Relaxed structures from a DFT study of randomly placed Ga atoms on Si sites in NiSi (Pnma); 12.0 per 100 lattice sites, or 24% of the Si sites

They can include metastable forms, forms that only their symmetry keeps from distorting, and reference structures, such as a clean host or a free molecule. Many lattices were held, and may come from another functional. Learned potentials proposed many of the starting structures, and made any amorphous part.

A periodic cell (23 Ga, 96 Ni and 73 Si atoms), relaxed in PBEsol with the lattice free:
192
Lattice="-0.0043 6.3573 -11.466 -10.5746 -6.3556 -5.736 -10.575 6.3606 5.731" pbc="T T T"
Ni -10.587 -0.821 -15.433
Si -12.253 0.837 -14.79
Si -8.959 2.408 -13.87
Ga -14.2 2.429 -13.798
Ni -10.541 0.704 -13.338
Ni -15.873 4.055 -13.218
Ni -10.493 4.127 -13.245
Ni -5.302 4.052 -13.208
Ni -13.175 0.652 -12.555
Ni -7.89 0.863 -12.633
Ni -7.906 3.983 -12.535
Ni -13.191 4.179 -12.516
Ga -11.599 2.411 -11.979
Si -11.527 -0.779 -11.865
Si -6.24 2.372 -11.927
Si -16.872 5.591 -11.874
Si -6.244 5.545 -11.807
Si -11.537 5.595 -11.809
Si -14.907 0.782 -11.068
Ga -9.599 0.842 -11.052
Si -9.625 -2.38 -11.019
Si -14.87 3.992 -11.028
Si -9.617 3.973 -11.001
Si -4.333 3.983 -11.011
Ni -13.232 -0.762 -10.37
Ni -13.331 2.299 -10.433
Ni -7.897 2.438 -10.36
Ni -7.959 5.531 -10.351
Ni -18.557 5.59 -10.363
Ni -13.289 5.637 -10.382
Ni -2.662 5.565 -10.358
Ni -8.057 -0.788 -10.335
Ni -15.943 2.407 -9.75
Ni -10.633 -4.032 -9.716
Ni -10.671 -0.816 -9.661
Ni -5.307 2.325 -9.701
Ni -15.977 5.478 -9.666
Ni -10.562 5.645 -9.685
Ni -5.322 5.626 -9.679
Ni -10.574 2.423 -9.637
Ga -12.259 3.976 -9.065
Si -17.508 7.185 -9.051
Si -12.252 -2.418 -9.014
Si -6.974 0.757 -9.032
Si -12.217 0.864 -9.026
Si -17.576 3.935 -8.999
Si -6.904 3.98 -9.009
Si -1.661 3.969 -9.048
Si -12.264 7.16 -9.035
Si -6.981 7.183 -9.027
Si -14.114 -0.769 -8.213
Si -8.945 -0.788 -8.182
Si -8.869 2.411 -8.17
Si -3.626 2.379 -8.166
Si -19.454 5.579 -8.183
Si -14.211 5.583 -8.219
Si -8.904 5.58 -8.162
Si -3.59 5.581 -8.221
Ga -8.958 8.766 -8.151
Ga -14.245 2.393 -8.113
Ga -14.198 8.787 -8.149
Ni -10.457 -2.428 -7.599
Ni -5.141 4.001 -7.606
Ni -15.824 7.152 -7.552
Ni -15.799 0.632 -7.518
Ni -5.216 0.713 -7.539
Ni -10.507 0.905 -7.531
Ni -10.529 3.977 -7.495
Ni -15.816 4.069 -7.546
Ni -10.594 7.102 -7.5
Ni -5.245 7.118 -7.545
Ni -10.569 10.348 -7.414
Ni -7.919 4.004 -6.9
Ni -7.92 -2.379 -6.805
Ni -13.224 -2.285 -6.84
Ni -7.932 0.746 -6.845
Ni -13.157 0.751 -6.798
Ni -2.591 4.003 -6.842
Ni -18.539 4.052 -6.813
Ni -13.2 4.11 -6.752
Ni -13.147 7.048 -6.797
Ni -7.896 7.125 -6.82
Ni -7.814 10.3 -6.731
Ni -13.172 10.456 -6.73
Ga -11.62 -3.96 -6.217
Ga -11.511 -0.813 -6.168
Si -6.257 -0.807 -6.179
Ga -16.875 2.373 -6.243
Si -11.604 2.422 -6.169
Ga -6.275 2.413 -6.234
Ga -6.258 5.508 -6.153
Si -11.602 8.743 -6.208
Si -6.237 8.7 -6.214
Si -11.519 5.531 -6.123
Ga -16.885 5.594 -6.12
Si -11.487 11.933 -6.116
Si -9.609 -5.537 -5.296
Si -14.949 -2.419 -5.349
Si -9.591 -2.39 -5.322
Si -14.838 0.763 -5.311
Si -9.615 0.842 -5.3
Si -4.366 0.821 -5.296
Si -14.938 3.99 -5.296
Si -4.248 3.957 -5.299
Si -14.86 7.151 -5.349
Si -9.625 7.164 -5.341
Si -9.561 10.276 -5.286
Ga -9.541 3.962 -5.231
Ni -7.947 -0.738 -4.658
Ni -18.638 2.338 -4.674
Ni -2.646 2.333 -4.676
Ni -13.301 2.462 -4.678
Ni -7.923 8.654 -4.672
Ni -13.267 8.756 -4.655
Ni -7.988 -3.961 -4.627
Ni -13.277 -3.878 -4.615
Ni -13.355 -0.95 -4.65
Ni -7.929 2.286 -4.606
Ni -13.25 5.549 -4.607
Ni -7.984 5.677 -4.6
Ni -5.324 -0.876 -3.986
Ni -15.936 -0.782 -3.95
Ni -10.512 -0.826 -3.955
Ni -10.663 2.347 -3.954
Ni -5.328 2.443 -3.95
Ni -10.665 8.712 -3.999
Ni -10.593 -3.929 -3.913
Ni -15.822 2.303 -3.95
Ni -5.261 5.528 -3.945
Ni -15.811 5.647 -3.927
Ni -10.682 5.659 -3.927
Ga -12.249 0.725 -3.362
Ga -17.471 3.957 -3.352
Si -7.014 -2.353 -3.276
Si -17.56 0.839 -3.32
Si -6.883 0.79 -3.278
Si -1.68 0.763 -3.263
Si -12.229 3.945 -3.311
Si -6.983 4 -3.327
Si -6.902 7.137 -3.26
Si -12.302 7.181 -3.284
Si -12.214 -2.331 -3.25
Si -3.6 -0.859 -2.497
Si -14.238 -0.772 -2.469
Si -8.841 -0.778 -2.472
Si -19.488 2.352 -2.461
Si -8.939 5.58 -2.5
Si -14.185 2.343 -2.417
Ga -8.929 2.385 -2.355
Si -14.142 5.538 -2.426
Ga -8.948 8.701 -2.379
Ga -3.667 2.353 -2.332
Ni -5.232 0.589 -1.784
Ni -15.889 0.804 -1.805
Ni -10.594 4.056 -1.766
Ni -5.259 4.156 -1.813
Ni -10.615 7.084 -1.766
Ni -10.585 10.403 -1.768
Ni -10.512 0.668 -1.743
Ni -15.762 3.988 -1.75
Ni -7.851 0.648 -1.069
Ni -2.606 0.599 -1.072
Ni -13.194 0.735 -1.107
Ni -13.161 3.946 -1.096
Ni -7.922 4.152 -1.089
Ni -7.898 6.984 -1.078
Ni -13.203 7.168 -1.093
Ni -18.442 0.879 -1.045
Ga -6.297 2.394 -0.584
Si -11.526 2.326 -0.519
Si -11.54 8.749 -0.469
Si -16.85 2.45 -0.435
Si -11.587 5.564 -0.392
Si -6.238 5.567 -0.367
Si -9.538 0.793 0.396
Si -4.276 0.825 0.422
Si -14.826 3.929 0.426
Si -9.615 3.983 0.435
Si -9.605 7.124 0.379
Ga -14.953 0.836 0.472
Ni -13.194 2.324 1.001
Ni -13.318 5.652 1.04
Ni -7.971 2.416 1.055
Ni -7.943 5.548 1.09
Ni -10.61 2.304 1.674
Ni -10.612 5.627 1.725
Ni -5.335 2.354 1.761
Ni -16 2.542 1.782
Si -6.935 3.943 2.435
Ga -12.198 3.963 2.389
Ga -8.886 5.524 3.332
Ni -10.529 7.127 3.946

A periodic cell (23 Ga, 96 Ni and 73 Si atoms), relaxed in PBEsol with the lattice free:
192
Lattice="0.003 0.0001 -11.4409 -10.5992 -9.5391 0.0029 -10.6013 9.5413 0.0025" pbc="T T T"
Si -14.915 -2.352 -11.095
Si -20.203 0.767 -11.059
Si -4.35 0.762 -11.05
Si -9.611 -2.381 -11.039
Si -4.351 -2.371 -10.987
Ga -14.931 0.767 -10.968
Si -9.616 0.784 -11.023
Si -14.944 3.992 -11.019
Si -9.592 3.978 -11.001
Ga -9.639 7.212 -10.989
Ga -9.608 -5.599 -10.931
Ga -14.89 -5.549 -10.901
Ni -13.289 -3.841 -10.484
Ni -13.304 -0.858 -10.412
Ni -7.967 -0.79 -10.351
Ni -18.539 2.28 -10.356
Ni -7.982 2.274 -10.362
Ni -13.364 2.439 -10.417
Ni -7.995 5.596 -10.409
Ni -7.934 -3.892 -10.332
Ni -2.698 -0.782 -10.326
Ni -18.55 -0.707 -10.321
Ni -2.734 2.213 -10.338
Ni -13.375 5.612 -10.348
Ni -5.349 -3.99 -9.652
Ni -10.556 -3.856 -9.65
Ni -15.987 -3.758 -9.717
Ni -10.548 -0.81 -9.71
Ni -5.326 -0.762 -9.658
Ni -10.512 2.373 -9.684
Ni -15.995 2.464 -9.675
Ni -10.611 -7.355 -9.616
Ni -15.978 -0.924 -9.623
Ni -5.334 2.203 -9.631
Ni -10.609 5.534 -9.617
Ni -10.684 8.882 -9.618
Ga -12.212 -5.561 -9.163
Ga -12.241 0.798 -9.073
Ga -6.899 3.987 -9.093
Si -7.031 -5.572 -9.038
Si -17.658 -2.39 -9.003
Ga -12.25 -2.354 -8.971
Si -6.95 -2.352 -8.976
Si -17.515 0.791 -8.989
Ga -12.239 3.95 -9.015
Si -12.25 7.123 -9.029
Si -6.979 0.762 -8.939
Si -1.723 0.808 -8.933
Si -8.944 -7.219 -8.16
Ga -14.204 -3.963 -8.178
Si -8.947 -0.773 -8.163
Si -3.574 -0.786 -8.152
Si -14.238 2.352 -8.208
Si -8.955 5.556 -8.161
Si -8.89 -3.961 -8.127
Si -14.239 -0.785 -8.148
Si -19.512 -0.734 -8.144
Si -8.831 2.354 -8.131
Si -3.642 2.41 -8.141
Si -14.262 5.523 -8.111
Ni -15.895 3.876 -7.57
Ni -10.532 7.248 -7.556
Ni -10.603 -8.783 -7.459
Ni -10.517 -5.555 -7.491
Ni -15.918 -2.36 -7.482
Ni -5.219 -2.295 -7.529
Ni -5.206 0.701 -7.49
Ni -15.868 0.824 -7.507
Ni -10.452 3.819 -7.488
Ni -5.227 4.001 -7.528
Ni -10.495 -2.37 -7.44
Ni -10.517 0.861 -7.439
Ni -7.947 -5.658 -6.844
Ni -13.137 -5.638 -6.796
Ni -18.519 -2.393 -6.828
Ni -2.658 -2.381 -6.835
Ni -7.937 -2.289 -6.809
Ni -7.943 0.701 -6.773
Ni -18.464 0.826 -6.805
Ni -13.204 0.815 -6.79
Ni -2.61 0.821 -6.762
Ni -13.273 3.885 -6.828
Ni -7.951 4.036 -6.796
Ni -13.188 -2.301 -6.742
Si -11.593 -3.973 -6.209
Ga -6.321 -3.978 -6.212
Si -16.862 -0.785 -6.151
Ga -6.288 2.388 -6.172
Ga -11.617 5.511 -6.241
Si -6.27 5.539 -6.189
Si -11.546 -7.141 -6.12
Si -11.556 -0.754 -6.142
Si -6.25 -0.795 -6.117
Si -0.991 -0.838 -6.126
Si -16.868 2.393 -6.107
Si -11.589 2.408 -6.112
Si -9.632 7.097 -5.352
Si -9.622 -5.538 -5.323
Si -14.948 -2.416 -5.335
Si -9.622 -2.401 -5.297
Si -4.348 -2.435 -5.309
Si -4.316 0.805 -5.254
Ga -14.974 4.014 -5.259
Si -9.616 4.019 -5.284
Ga -14.89 -5.515 -5.238
Ga -20.21 0.798 -5.188
Ga -14.877 0.804 -5.173
Si -9.636 0.808 -5.243
Ni -13.201 -3.869 -4.657
Ni -18.559 -0.893 -4.663
Ni -2.745 -0.887 -4.682
Ni -7.967 5.573 -4.663
Ni -7.964 -7.051 -4.602
Ni -8.03 -3.971 -4.596
Ni -13.276 -0.944 -4.644
Ni -7.982 -0.801 -4.62
Ni -8.021 2.394 -4.595
Ni -2.678 2.387 -4.628
Ni -13.258 2.518 -4.617
Ni -13.303 5.596 -4.556
Ni -10.621 -3.974 -3.963
Ni -10.586 2.456 -3.951
Ni -10.636 8.56 -3.975
Ni -10.634 -6.987 -3.918
Ni -16.043 -3.867 -3.946
Ni -15.99 -0.918 -3.935
Ni -10.577 -0.851 -3.948
Ni -5.355 -0.827 -3.941
Ni -5.334 2.324 -3.858
Ni -16.046 2.416 -3.855
Ni -10.657 5.592 -3.938
Ni -5.346 -3.882 -3.836
Si -17.602 0.773 -3.373
Ga -12.244 0.794 -3.366
Si -12.318 -5.526 -3.292
Si -6.964 -5.5 -3.261
Si -6.999 -2.384 -3.267
Si -6.979 0.796 -3.298
Ga -1.598 0.757 -3.339
Si -6.954 3.979 -3.303
Si -12.312 7.15 -3.254
Si -17.633 -2.412 -3.242
Si -12.244 -2.374 -3.247
Si -12.266 4.003 -3.249
Si -19.49 -0.839 -2.507
Si -14.229 -0.788 -2.475
Si -3.642 -0.791 -2.487
Si -14.26 2.348 -2.466
Si -8.965 -7.131 -2.408
Ga -14.283 -3.954 -2.392
Si -8.912 -3.98 -2.412
Si -8.926 -0.776 -2.421
Si -8.874 2.396 -2.436
Si -3.604 2.396 -2.406
Si -14.213 5.579 -2.363
Ga -9.009 5.569 -2.298
Ni -10.446 -8.884 -1.809
Ni -10.565 -5.46 -1.825
Ni -10.533 -2.396 -1.772
Ni -15.91 -2.29 -1.767
Ni -15.928 0.75 -1.839
Ni -5.279 0.771 -1.778
Ni -10.571 3.79 -1.76
Ni -5.327 3.908 -1.768
Ni -15.866 3.999 -1.756
Ni -10.619 7.34 -1.797
Ni -5.279 -2.362 -1.743
Ni -10.511 0.865 -1.746
Ni -13.175 -5.581 -1.094
Ni -7.877 -5.572 -1.097
Ni -7.908 -2.36 -1.08
Ni -18.448 -2.274 -1.071
Ni -13.15 -2.277 -1.092
Ni -2.675 -2.28 -1.08
Ni -2.692 0.712 -1.091
Ni -18.502 0.768 -1.135
Ni -13.213 0.789 -1.109
Ni -7.902 0.785 -1.09
Ni -13.269 3.899 -1.097
Ni -7.863 3.892 -1.029
Ga -11.578 -7.209 -0.481
Si -16.873 2.366 -0.462
Ga -11.603 5.568 -0.487
Si -6.286 5.584 -0.467
Si -11.569 -3.968 -0.414
Si -6.28 -3.967 -0.42
Si -16.867 -0.764 -0.388
Si -6.269 -0.789 -0.411
Si -11.553 -0.744 -0.433
Si -0.999 -0.738 -0.388
Si -6.252 2.347 -0.381
Si -11.602 2.356 -0.356

A periodic cell (23 Ga, 96 Ni and 73 Si atoms), relaxed in PBEsol with the lattice free:
192
Lattice="5.3108 0.0039 -11.4665 10.6237 6.3336 5.7316 5.3043 -12.657 0.0022" pbc="T T T"
Si 6.293 -2.352 -11.063
Ni 7.825 -6.995 -10.376
Ni 8.025 -0.864 -10.42
Ni 7.952 -3.961 -10.34
Ni 10.555 -10.26 -9.699
Ni 10.638 -7.066 -9.685
Ni 5.165 -0.914 -9.701
Ni 10.621 -3.953 -9.649
Ga 14.347 -8.679 -9.091
Ga 8.934 -8.659 -9.032
Si 8.959 -5.562 -9.007
Si 8.967 -2.381 -9.015
Si 8.897 0.763 -9.038
Ga 12.352 -10.253 -8.169
Si 12.304 -7.139 -8.202
Si 7.02 -3.925 -8.204
Ga 6.934 -0.831 -8.15
Si 12.259 -0.777 -8.181
Si 6.955 -7.092 -8.142
Si 12.341 -3.925 -8.104
Ni 5.38 0.849 -7.566
Ni 10.764 -8.652 -7.54
Ni 16.023 -8.646 -7.461
Ni 16.003 -5.617 -7.513
Ni 10.687 -5.497 -7.531
Ni 5.318 -2.546 -7.521
Ni 10.652 -2.394 -7.533
Ni 10.625 0.786 -7.511
Ni 13.337 -2.251 -6.88
Ni 7.817 -8.728 -6.811
Ni 13.254 -5.636 -6.82
Ni 7.974 -5.459 -6.829
Ni 8.055 -2.446 -6.783
Ni 8.1 0.762 -6.762
Ni 13.278 0.796 -6.827
Ni 13.289 3.948 -6.827
Ni 13.369 -8.575 -6.741
Ga 9.608 -10.224 -6.196
Ga 9.554 -7.174 -6.182
Ga 14.891 -3.962 -6.182
Ga 4.324 -0.78 -6.248
Si 9.654 -0.834 -6.153
Si 14.993 -0.757 -6.176
Si 9.626 2.425 -6.191
Si 14.954 5.542 -6.207
Si 14.983 -7.085 -6.112
Si 9.675 -3.98 -6.125
Si 14.91 2.391 -6.108
Si 6.32 0.826 -5.362
Si 6.174 -8.729 -5.277
Si 11.623 -8.703 -5.334
Si 11.527 -5.588 -5.312
Si 16.903 -5.558 -5.339
Si 6.334 -5.545 -5.309
Si 6.27 -2.37 -5.322
Si 11.535 0.8 -5.346
Si 16.892 0.882 -5.337
Si 11.618 3.967 -5.278
Ga 11.693 -2.366 -5.228
Si 16.904 -2.365 -5.246
Ni 18.497 -4.046 -4.651
Ni 7.921 -3.888 -4.662
Ni 2.618 -0.789 -4.685
Ni 13.271 -0.593 -4.683
Ni 7.902 -10.192 -4.588
Ni 7.794 -7.257 -4.632
Ni 13.25 -7.065 -4.623
Ni 18.556 -7.087 -4.642
Ni 13.175 -4.165 -4.617
Ni 7.934 -0.818 -4.647
Ni 13.199 2.329 -4.65
Ni 7.955 2.395 -4.636
Ni 5.27 -7.035 -3.96
Ni 5.351 -4.01 -3.964
Ni 5.356 -0.721 -3.967
Ni 10.547 -0.705 -3.953
Ni 15.926 -0.688 -3.974
Ni 10.565 2.38 -3.974
Ni 15.89 2.431 -3.956
Ni 10.635 -10.267 -3.916
Ni 10.648 -7.204 -3.939
Ni 15.931 -7.101 -3.939
Ni 10.581 -4.011 -3.936
Ni 15.943 -4.034 -3.941
Ga 14.267 -2.388 -3.424
Si 3.639 0.793 -3.363
Si 8.947 -8.682 -3.275
Si 14.267 -8.671 -3.296
Ga 8.937 -5.625 -3.323
Si 14.267 -5.539 -3.258
Si 19.606 -5.513 -3.281
Ga 3.69 -2.373 -3.333
Si 8.988 -2.378 -3.293
Si 8.917 0.796 -3.278
Si 14.273 0.834 -3.268
Si 14.197 3.927 -3.279
Si 7 -10.32 -2.45
Si 12.326 -7.133 -2.457
Si 7.056 -3.952 -2.455
Si 6.992 -0.81 -2.453
Si 12.332 -0.776 -2.49
Si 12.255 2.373 -2.458
Si 6.912 -7.155 -2.398
Si 17.642 -7.089 -2.41
Si 12.279 -3.977 -2.418
Si 17.579 -3.96 -2.444
Ga 1.64 -0.812 -2.395
Si 6.992 2.42 -2.413
Ni 10.747 -2.33 -1.912
Ni 10.72 0.767 -1.869
Ni 5.399 -8.819 -1.761
Ni 10.629 -8.645 -1.784
Ni 10.732 -5.64 -1.785
Ni 15.936 -5.56 -1.792
Ni 5.395 -5.418 -1.789
Ni 5.347 0.787 -1.813
Ni 15.973 0.86 -1.777
Ni 10.699 4.038 -1.826
Ni 5.413 -2.428 -1.738
Ni 15.942 -2.363 -1.748
Ni 18.587 -5.486 -1.157
Ni 8.004 -8.712 -1.069
Ni 13.311 -8.641 -1.122
Ni 7.931 -5.575 -1.071
Ni 13.333 -5.577 -1.086
Ni 7.942 -2.364 -1.107
Ni 13.328 -2.357 -1.11
Ni 2.8 0.847 -1.124
Ni 7.926 0.784 -1.14
Ni 13.312 0.828 -1.123
Ni 13.264 3.884 -1.105
Ni 2.72 -2.493 -1.013
Ga 4.257 -7.133 -0.492
Ga 9.643 -3.929 -0.48
Si 4.327 -0.828 -0.506
Ga 9.618 2.37 -0.481
Si 9.684 -10.268 -0.442
Si 14.962 -7.151 -0.407
Si 9.617 -7.08 -0.401
Si 14.919 -3.952 -0.424
Si 4.396 -3.935 -0.351
Ga 9.63 -0.812 -0.442
Si 14.937 -0.754 -0.449
Si 14.946 2.366 -0.359
Si 6.269 -5.514 0.425
Si 11.587 -5.532 0.374
Si 6.269 0.766 0.362
Si 11.554 0.787 0.367
Ga 6.329 -11.921 0.455
Si 6.307 -8.726 0.466
Ga 11.602 -8.691 0.518
Ga 16.916 -5.54 0.466
Si 6.307 -2.363 0.462
Ga 11.661 -2.331 0.545
Si 11.621 3.97 0.454
Ni 7.986 -10.304 1.023
Ni 13.18 2.284 1.045
Ni 7.886 -7.043 1.058
Ni 13.266 -7.05 1.106
Ni 13.226 -4.1 1.073
Ni 7.877 -0.76 1.126
Ni 13.278 -0.561 1.053
Ni 7.9 2.275 1.127
Ni 7.907 -3.947 1.154
Ni 15.798 -7.207 1.794
Ni 10.591 -6.942 1.802
Ni 15.859 -3.946 1.807
Ni 5.269 -0.758 1.761
Ni 10.55 -0.64 1.85
Ni 5.271 2.193 1.783
Ni 10.583 2.355 1.796
Ni 10.559 -4.078 1.858
Si 9.018 -2.344 2.402
Ga 14.217 -2.328 2.405
Si 8.897 3.908 2.397
Si 8.896 -5.544 2.497
Si 14.271 -5.531 2.459
Si 8.916 0.799 2.483
Si 14.272 0.866 2.506
Si 12.327 -7.107 3.276
Si 12.267 -3.97 3.286
Si 6.947 2.364 3.29
Si 12.293 2.42 3.255
Ga 12.315 -0.728 3.402
Ni 15.908 -5.443 3.948
Ni 10.658 -2.353 3.958
Ni 10.611 0.914 3.992
Ni 10.57 3.866 3.963
Ni 13.321 -5.518 4.644
Ni 13.249 -2.527 4.722
Ni 13.331 1.018 4.685
Si 14.949 -3.93 5.377
